DFT results

Formula	Space group	Case	Theory	Remark	Result
low-density a-InGaZnO$_4$ model with ρ = 4.75 g·cm⁻³	-	O atom (neighbours Ga at 1.82 Å (which has 3 O), Ga at 1.89 Å (4 O), In at 2.22 Å (5 O); 2.98 Å from the defect) at an O vacancy (charge +2; the missing O was bonded to 1 Ga and 2 Zn; nearest metals Ga at 2.5 Å, Zn at 2.8 Å, Zn at 2.9 Å, In at 3.0 Å and Ga at 3.7 Å)	LAK ΔSCF on r²SCAN geometries	not checked against measurements; a learned potential made the glass; without the cell's charged background, about 0.2 eV higher per unit of positive charge	core-level O 1s binding-energy shift (relative to its element's mean in the defect-free film) 1.04 eV
SiO$_2$/Si$_{0.75}$Ge$_{0.25}$(001) strained to Si	-	O atom (bonded to 2 Si at 1.62 Å with an angle of 148°; 2.4 Å from the defect's centre; 5.5 Å into the amorphous SiO2 from the interface) at an O vacancy (charge 0; 4.5 Å into the amorphous SiO2 from the interface) in a stack	r²SCAN ΔSCF on HSE06 geometries	atoms' shifts narrowly missed their lab check; one small model of the interface; the alloy is an ordered stand-in	core-level O 1s binding-energy shift (relative to the mean line inside the amorphous SiO2 without the defect) -0.21 eV
amorphous Ga2O3	-	O atom (neighbours Ga at 1.85 Å (which has 4 O), Ga at 1.86 Å (3 O), Ga at 1.95 Å (5 O); 2.91 Å from the defect) at an O vacancy holding one H (charge +1; as H on metal; the missing O was bonded to 3 Ga; nearest metals Ga at 1.7 Å, Ga at 2.5 Å, Ga at 2.6 Å, Ga at 3.6 Å and Ga at 3.6 Å)	r²SCAN ΔSCF	not checked against measurements; a learned potential made the glass; includes a lasting rearrangement of the glass; without the cell's charged background, about 0.2 eV higher per unit of positive charge	core-level O 1s binding-energy shift (relative to its element's mean in the defect-free film) 0.31 eV
amorphous In$_3$GaZn$_2$O$_8$ capped with amorphous HfO$_2$	-	O atom (bonded to 1 H at 0.97 Å and 2 Hf at 2.18 to 2.25 Å; bonded to the added H; 1.2 Å into the amorphous HfO2 from the interface) at an O vacancy with added H (charge +3; 0.3 Å into the amorphous HfO2 from the interface) in a stack	HSE06 ΔSCF	atoms' shifts narrowly missed their lab check; one small model of the interface; includes a wider rearrangement of the stack; atoms move off their sites; the passivant doesn't stay bonded at the defect	core-level O 1s binding-energy shift (relative to the same atom without the defect) 2.63 eV
hydroxylated α-cristobalite SiO$_2$(101) (single silanols, 4.9 OH/nm²)	-	O atom (in C2H8AlHfO3; bonded to H and Hf; accepting an H bond from O) of the adsorbed product of the step Hf-O-H* + AlMe3 → Hf-O-AlMe2* + CH4 (earlier: HfCl4 binds at O-H and loses Cl as HCl, then H2O replaces the grafted group's Cl with OH, releasing HCl (three times)), coverage 0.61 per nm²	PBEsol ΔSCF on r²SCAN+rVV10 geometries	not checked against measurements; the product may have lower forms	core-level O 1s binding-energy shift (relative to O bonded to 2 H in gaseous H2O) -1.95 eV
clean (111) surface of aluminum	-	O atom (bonded to H and C, and to Al of the surface) of intact adsorbed acetic acid, coverage 0.91 per nm²	PBEsol ΔSCF on r²SCAN+rVV10 geometries	not checked against measurements	core-level O 1s binding-energy shift (relative to O bonded to H and C in gaseous AcOH, after adding the adsorbate-free surface's work function) -2.87 eV
OH-terminated m-HfO$_2$(-111) (terminal OH: 2.3 nm⁻², bridging OH: 2.3 nm⁻²)	-	O atom (in C6H18HfN3O3; bonded to C, O and Hf) of the adsorbed product of the step O-Hf(NMe2)3* + O3 → O-Hf(NMe2)2(NMeCH2-OOOH)* (earlier: Hf(NMe2)4 binds at O-H and loses NMe2 as HNMe2), coverage 0.76 per nm²	HSE06 ΔSCF on r²SCAN+rVV10 geometries	not checked against measurements; the product may have lower forms; less sure, as electrons probably drifted into a level that the hole pulls down	core-level O 1s binding-energy shift (relative to O bonded to O in gaseous O3) -3.13 eV
amorphous multicomponent oxide with In, Ga and Zn cations in a mole ratio of 10:1:1	-	O atom (neighbours Zn at 1.94 Å (which has 4 O), In at 2.05 Å (5 O), In at 2.12 Å (6 O); 3.88 Å from the defect) at an O vacancy holding one H (charge -1; as H on metal; the missing O was bonded to 4 In; nearest metals In at 2.2 Å, In at 2.2 Å, In at 2.2 Å, In at 2.3 Å and In at 3.6 Å)	r²SCAN ΔSCF	not checked against measurements; a learned potential made the glass; it may ionize in a larger cell; metals trap two of the electrons, and in HSE06 such forms are almost never as stable as charge +1; without the cell's charged background, about 0.2 eV higher per unit of positive charge	core-level O 1s binding-energy shift (relative to its element's mean in the defect-free film) -0.74 eV
SiO2 on Si(001)	-	O atom (bonded to 2 Si at 1.58 to 1.81 Å with an angle of 139°; 0.0 Å from the defect's centre; 4.0 Å into the amorphous SiO2 from the interface) at an O dangling bond (backed by one Si) (charge -1; 4.0 Å into the amorphous SiO2 from the interface) in a stack	PBEsol ΔSCF on HSE06 geometries	atoms' shifts narrowly missed their lab check; one small model of the interface	core-level O 1s binding-energy shift (relative to the same atom without the defect) -2.30 eV; initial-state part of the O 1s shift (relative to the same atom without the defect) -1.67 eV; final-state (screening) part of the O 1s shift (relative to the same atom without the defect) -0.63 eV
amorphous Al2O3 with 7.2 OH per nm²	-	O atom (bonded to C) of intact adsorbed CoCp(CO)2, coverage 0.90 per nm²	PBEsol ΔSCF on r²SCAN+rVV10 geometries	not checked against measurements; one small patch, and a learned potential made the glass; the surface is metastable, as it has a lower form	core-level O 1s binding-energy shift (relative to O bonded to C in gaseous CoCp(CO)2) 0.01 eV
amorphous SiO$_2$ capped with amorphous Al$_2$O$_3$	-	O atom (bonded to 1 Si at 1.59 Å and 1 Al at 1.71 Å with an angle of 119°; 2.7 Å from the defect's centre; 0.4 Å into the amorphous SiO2 from the interface) at an O vacancy (charge +2; 1.2 Å into the amorphous Al2O3 from the interface) in a stack	PBEsol ΔSCF on HSE06 geometries	atoms' shifts narrowly missed their lab check; one small model of the interface; includes a wider rearrangement of the stack; includes this model's interface dipole	core-level O 1s binding-energy shift (relative to the mean line inside the amorphous Al2O3 without the defect) 0.67 eV; initial-state part of the O 1s shift (relative to the mean line inside the amorphous Al2O3 without the defect) 0.31 eV; final-state (screening) part of the O 1s shift (relative to the mean line inside the amorphous Al2O3 without the defect) 0.36 eV
amorphous indium zinc oxide with an atomic In:Zn ratio of 1:3	-	O atom (neighbours Zn at 1.99 Å (which has 3 O), Zn at 2.02 Å (4 O), In at 2.13 Å (6 O), In at 2.30 Å (6 O)), defect-free, quenched sample 4	HSE06 ΔSCF on r²SCAN geometries	not checked against measurements; a learned potential made the glass	core-level O 1s binding-energy shift (relative to its element's mean in the defect-free film) 0.41 eV
amorphous SiO2 on β-Ga2O3(-201)	-	O atom (bonded to 1 Si at 1.60 Å and 1 Ga at 1.82 Å with an angle of 142°; 1.5 Å into the amorphous SiO2 from the interface) in a stack	r²SCAN ΔSCF on HSE06 geometries	atoms' shifts narrowly missed their lab check; one small model of the interface; includes this model's interface dipole	core-level O 1s binding-energy shift (relative to the mean line inside the β-Ga2O3) -0.04 eV
clean (111) surface of copper	-	O atom (in OH; bonded to H, and to 3 Cu of the surface) of reacted HO2 (split into OH (on Cu) and O (on Cu)), coverage 1.14 per nm²	PBEsol ΔSCF on r²SCAN+rVV10 geometries	not checked against measurements; other products may be lower	core-level O 1s binding-energy shift (relative to O bonded to 2 H in gaseous H2O, after adding the adsorbate-free surface's work function) -3.70 eV
amorphous multicomponent oxide with In, Ga and Zn cations in a mole ratio of 2:2:1	-	O atom (neighbours Ga at 1.92 Å (which has 5 O), In at 2.05 Å (5 O), In at 2.12 Å (6 O)), defect-free, quenched sample 4	HSE06 ΔSCF on r²SCAN geometries	not checked against measurements; a learned potential made the glass	core-level O 1s binding-energy shift (relative to its element's mean in the defect-free film) -0.56 eV
clean (100) surface of TiN	-	O atom (in ClMoO2; bonded to Mo, and to Ti of the surface; one of 2 alike) of the adsorbed product of the step MoO2Cl2 → MoO2Cl* + Cl*, coverage 0.86 per nm²	RPBE ΔSCF on r²SCAN+rVV10 geometries	not checked against measurements; the product may have lower forms	core-level O 1s binding-energy shift (relative to O bonded to Mo in gaseous MoO2Cl2, after adding the adsorbate-free surface's work function) -5.59 eV
amorphous SiO$_2$ capped with amorphous HfO$_2$	-	O atom (bonded to 1 Si at 1.63 Å and 2 Hf at 2.13 to 2.20 Å; 4.6 Å from the defect's centre; 1.0 Å into the amorphous HfO2 from the interface) at an O vacancy (charge -1; spin moment 1 μB; 3.1 Å into the amorphous SiO2 from the interface) in a stack	PBEsol ΔSCF on HSE06 geometries	atoms' shifts narrowly missed their lab check; one small model of the interface; the mean of any spin-split line	core-level O 1s binding-energy shift (relative to the same atom without the defect) -0.31 eV
amorphous indium gallium oxide with an atomic In:Ga ratio of 1:1	-	O atom (neighbours Ga at 1.87 Å (which has 4 O), In at 2.04 Å (4 O), In at 2.20 Å (4 O); 2.53 Å from the defect) at an O vacancy (charge 0; the missing O was bonded to 3 In; nearest metals In at 1.8 Å, In at 2.0 Å, In at 2.0 Å, Ga at 3.2 Å and In at 3.6 Å)	HSE06 ΔSCF on r²SCAN geometries	not checked against measurements; a learned potential made the glass	core-level O 1s binding-energy shift (relative to its element's mean in the defect-free film) -0.30 eV
amorphous In-Ga-Zn oxide (In:Ga:Zn = 2:1:3)	-	O atom (neighbours Zn at 2.01 Å (which has 4 O), Zn at 2.04 Å (5 O), In at 2.12 Å (5 O), In at 2.15 Å (5 O); 2.12 Å from the defect) at an O vacancy (charge +2; the missing O was bonded to 1 In, 1 Ga and 2 Zn; nearest metals Zn at 1.8 Å, In at 2.1 Å, Zn at 2.5 Å, Ga at 2.7 Å and Zn at 3.1 Å)	r²SCAN ΔSCF	not checked against measurements; a learned potential made the glass; includes a lasting rearrangement of the glass; without the cell's charged background, about 0.2 eV higher per unit of positive charge	core-level O 1s binding-energy shift (relative to its element's mean in the defect-free film) 0.20 eV
a-In$_2$O$_3$	-	O atom (neighbours In at 2.12 Å (which has 5 O), In at 2.15 Å (5 O), In at 2.24 Å (4 O), In at 2.43 Å (5 O); 2.59 Å from the defect) at interstitial H (charge -1; as H on metal; nearest metals In at 1.9 Å, In at 1.9 Å, In at 2.6 Å, In at 2.6 Å and In at 3.8 Å)	HSE06 ΔSCF on r²SCAN geometries	not checked against measurements; a learned potential made the glass; usually not the lowest form at this charge; without the cell's charged background, about 0.2 eV higher per unit of positive charge	core-level O 1s binding-energy shift (relative to its element's mean in the defect-free film) -0.03 eV
wurtzite BeO	P63mc	F on O's site next to interstitial H, charge 0, atom: O with 4 Be at 1.63 to 1.67 Å, 2.7 Å from the defect	PBEsol ΔSCF on r²SCAN geometries	such values missed their lab check	core-level O 1s binding-energy shift (relative to the perfect crystal) 0.17 eV
tetragonal strontium titanate	-	missing O atom adjacent to a missing Ti atom, charge -2, on the O site with 2 Ti at 1.96 Å and 4 Sr at 2.67 to 2.85 Å, atom: O with 1 Ti at 1.78 Å and 4 Sr at 2.57 to 2.74 Å, 2.1 Å from the defect	r²SCAN ΔSCF	such values missed their lab check	core-level O 1s binding-energy shift (relative to the same site in the perfect crystal) -0.49 eV; core-level O 1s binding-energy shift (relative to the mean over O's sites in the perfect crystal) -0.48 eV; initial-state part of the O 1s shift (relative to the same site in the perfect crystal) -0.50 eV; final-state (screening) part of the O 1s shift (relative to the same site in the perfect crystal) 0.01 eV
orthorhombic Hf0.5Zr0.5O2(100) on amorphous SiO2	-	O atom (bonded to 1 H at 0.97 Å, 1 Hf at 2.08 Å and 1 Zr at 2.20 Å; bonded to the added H; 3.2 Å into the orthorhombic Hf0.5Zr0.5O2 from the interface) at interstitial H (charge +1; 2.2 Å into the orthorhombic Hf0.5Zr0.5O2 from the interface) in a stack	r²SCAN ΔSCF on HSE06 geometries	atoms' shifts narrowly missed their lab check; one small model of the interface; the alloy is an ordered stand-in	core-level O 1s binding-energy shift (relative to the same atom without the defect) 2.05 eV
MgO	Fm-3m	vacancy of Mg next to a vacancy of O, charge 0, atom: O with 5 Mg at 1.98 to 2.04 Å, 2.2 Å from the defect	HSE06 ΔSCF on r²SCAN geometries	such values missed their lab check	core-level O 1s binding-energy shift (relative to the perfect crystal) -0.86 eV